amorphous gallium-zinc oxide (2:1 Ga:Zn), Ga atom (bonded to 5 O at 1.88 to 1.96 Å), defect-free, quenched sample 8 by r2SCAN (remark: such values missed their lab check; a learned potential made the glass) -> quadrupole coupling C_Q of ⁷¹Ga -16.3 MHz, field-gradient asymmetry η 0.67
amorphous gallium-zinc oxide (5:1 Ga:Zn), Ga atom (bonded to 4 O; 2.90 Å from the defect) at an O vacancy holding one H (charge -1; as H on metal; the missing O was bonded to 2 Ga and 1 Zn; nearest metals Ga at 1.6 Å, Ga at 1.6 Å, Zn at 2.3 Å, Ga at 2.9 Å and Ga at 3.1 Å) by LAK on r2SCAN geometries (remark: such values missed their lab check; a learned potential made the glass; metals trap two of the electrons) -> quadrupole coupling C_Q of ⁷¹Ga 15.7 MHz
amorphous 1:1:4 indium-gallium-zinc oxide, Ga atom (bonded to 4 O; 3.07 Å from the defect) at an O vacancy holding two H (charge +2; as one H on metal and a hydroxyl; the missing O was bonded to 2 In and 2 Zn; nearest metals In at 1.9 Å, Zn at 2.1 Å, Zn at 2.2 Å, Ga at 3.1 Å and In at 3.2 Å) by r2SCAN (remark: such values missed their lab check; a learned potential made the glass) -> quadrupole coupling C_Q of ⁷¹Ga 13.9 MHz, field-gradient asymmetry η 0.50
amorphous In-Ga oxide (In:Ga = 1:5), Ga atom (bonded to 4 O; 3.69 Å from the defect) at an O vacancy (charge 0; the missing O was bonded to 3 Ga; nearest metals Ga at 1.4 Å, Ga at 1.7 Å, Ga at 2.8 Å, Ga at 3.1 Å and Ga at 3.3 Å) by HSE06 on r2SCAN geometries (remark: such values missed their lab check; a learned potential made the glass; includes a lasting rearrangement of the glass) -> quadrupole coupling C_Q of ⁷¹Ga 14.4 MHz
amorphous In-Ga-Zn oxide (In:Ga:Zn = 2:1:3), Ga atom (bonded to 4 O at 1.84 to 1.91 Å), defect-free, quenched sample 6 by HSE06 on r2SCAN geometries (remark: such values missed their lab check; a learned potential made the glass) -> quadrupole coupling C_Q of ⁷¹Ga -22.1 MHz
am-Ga2O3, Ga atom (bonded to 5 O at 1.86 to 2.13 Å), defect-free, quenched sample 8 by HSE06 on r2SCAN geometries (remark: such values missed their lab check; a learned potential made the glass) -> quadrupole coupling C_Q of ⁷¹Ga -19.5 MHz
amorphous gallium-zinc oxide (1:2 Ga:Zn), Ga atom (bonded to 4 O; 3.41 Å from the defect) at an O vacancy holding one H (charge +1; as H on metal; the missing O was bonded to 1 Ga and 2 Zn; nearest metals Ga at 1.8 Å, Zn at 1.9 Å, Zn at 2.6 Å, Zn at 3.4 Å and Ga at 3.4 Å) by r2SCAN (remark: such values missed their lab check; a learned potential made the glass) -> quadrupole coupling C_Q of ⁷¹Ga -18.5 MHz, field-gradient asymmetry η 0.86
amorphous 1:2:1 indium-gallium-zinc oxide, Ga atom (bonded to 5 O at 1.88 to 2.04 Å), defect-free, quenched sample 7 by HSE06 on r2SCAN geometries (remark: such values missed their lab check; a learned potential made the glass; the sign means little, as η is near 1) -> quadrupole coupling C_Q of ⁷¹Ga 8.7 MHz
amorphous gallium-zinc oxide (1:1 Ga:Zn), Ga atom (with a share of the trapped electrons; neighbours O at 1.84, 1.89 and 1.94 Å; nearest metal Ga at 2.47 Å; 4.33 Å from the defect) at interstitial H (charge -1; as a hydroxyl; nearest metals Zn at 2.4 Å, Zn at 2.5 Å, Ga at 2.6 Å, Zn at 2.7 Å and Ga at 2.9 Å) by HSE06 on r2SCAN geometries (remark: such values missed their lab check; a learned potential made the glass; metals trap two of the electrons) -> quadrupole coupling C_Q of ⁷¹Ga 25.5 MHz, field-gradient asymmetry η 0.61
amorphous indium-gallium oxide (1:1 In:Ga), Ga atom (bonded to 4 O; 3.44 Å from the defect) at an O vacancy holding one H (charge +1; as H on metal; the missing O was bonded to 1 In and 2 Ga; nearest metals Ga at 1.9 Å, Ga at 1.9 Å, In at 2.4 Å, In at 3.4 Å and Ga at 3.5 Å) by LAK on r2SCAN geometries (remark: such values missed their lab check; a learned potential made the glass) -> quadrupole coupling C_Q of ⁷¹Ga 17.1 MHz
amorphous In-Ga-Zn oxide (In:Ga:Zn = 1:4:1), Ga atom (bonded to 4 O at 1.83 to 1.93 Å), defect-free, quenched sample 4 by HSE06 on r2SCAN geometries (remark: such values missed their lab check; a learned potential made the glass) -> quadrupole coupling C_Q of ⁷¹Ga 18.6 MHz
amorphous indium-gallium oxide (2:1 In:Ga), Ga atom (with a share of the trapped electrons; neighbours O at 1.90, 1.97 and 2.02 Å; nearest metal In at 3.17 Å; 1.74 Å from the defect) at an O vacancy (charge 0; the missing O was bonded to 1 In and 2 Ga; nearest metals Ga at 1.7 Å, Ga at 2.0 Å, In at 2.4 Å, In at 2.9 Å and Ga at 3.7 Å) by r2SCAN (remark: such values missed their lab check; a learned potential made the glass; it may ionize in a larger cell) -> quadrupole coupling C_Q of ⁷¹Ga -15.9 MHz, field-gradient asymmetry η 0.80
amorphous indium-gallium oxide (1:2 In:Ga), Ga atom (bonded to 5 O at 1.85 to 2.18 Å), defect-free, quenched sample 8 by HSE06 on r2SCAN geometries (remark: such values missed their lab check; a learned potential made the glass) -> quadrupole coupling C_Q of ⁷¹Ga 25.1 MHz
a-InGaZnO4 cooled at a rate of 3 × 10¹² K/s, Ga atom (bonded to 5 O at 1.85 to 2.03 Å) (the higher in coupling of 2 such), defect-free, quenched sample 6 by r2SCAN (remark: such values missed their lab check; a learned potential made the glass; the sign means little, as η is near 1) -> quadrupole coupling C_Q of ⁷¹Ga -16.1 MHz, field-gradient asymmetry η 0.98
amorphous 1:3:2 indium-gallium-zinc oxide, Ga atom (bonded to 4 O at 1.82 to 1.86 Å) (the 2nd highest in coupling of 3 such), defect-free, quenched sample 8 by r2SCAN (remark: such values missed their lab check; a learned potential made the glass; the sign means little, as η is near 1) -> quadrupole coupling C_Q of ⁷¹Ga 13.4 MHz, field-gradient asymmetry η 0.90
amorphous 3:2:1 indium-gallium-zinc oxide, Ga atom (bonded to 4 O at 1.84 to 1.87 Å), defect-free, quenched sample 5 by r2SCAN (remark: such values missed their lab check; a learned potential made the glass) -> quadrupole coupling C_Q of ⁷¹Ga -15.2 MHz, field-gradient asymmetry η 0.25